First-principles data

Q: What does PET-OMat-S (machine-learned potential) give for Al7P2BiSb4 (R3m)?
A: The lowest optical phonon at the zone centre (negative if imaginary) is 27.52 cm⁻¹.